DFT results

BaAl<sub>2</sub>Ge<sub>2</sub> [Pnma], at the r2SCAN equilibrium geometry, lattice constants ordered b < a < c / HSE06 (remark: its Fermi surface is small, so slight doping could change this greatly) / product ρλ of resistivity and mean free path (constant mean free path, along a): 501 ×10⁻¹⁶ Ω m² / product ρλ of resistivity and mean free path (constant mean free path, along b): 226 ×10⁻¹⁶ Ω m² / product ρλ of resistivity and mean free path (constant mean free path, along c): 1000 ×10⁻¹⁶ Ω m² / product ρλ of resistivity and mean free path (constant mean free path, from the conductivity's mean over directions): 404 ×10⁻¹⁶ Ω m²
cubic BaNbO<sub>3</sub>, relaxed using the r2SCAN functional / LAK / product ρλ of resistivity and mean free path (constant mean free path): 15.3 ×10⁻¹⁶ Ω m²
YZnGe [P6<sub>3</sub>/mmc], relaxed using the r2SCAN functional / GGA-PBEsol / product ρλ of resistivity and mean free path (constant mean free path, along a): 29.4 ×10⁻¹⁶ Ω m² / product ρλ of resistivity and mean free path (constant mean free path, along c): 50.1 ×10⁻¹⁶ Ω m² / product ρλ of resistivity and mean free path (constant mean free path, from the conductivity's mean over directions): 34.1 ×10⁻¹⁶ Ω m²
HfAg [P4/nmm], relaxed using the r2SCAN functional / r²SCAN / product ρλ of resistivity and mean free path (constant mean free path, along a): 12.1 ×10⁻¹⁶ Ω m² / product ρλ of resistivity and mean free path (constant mean free path, along c): 18.9 ×10⁻¹⁶ Ω m² / product ρλ of resistivity and mean free path (constant mean free path, from the conductivity's mean over directions): 13.8 ×10⁻¹⁶ Ω m²